Ta₂O₅ [Pmm2], -1% biaxial strain in the (001) plane; r²SCAN+rVV10; CBM effective mass: 0.59 mₑ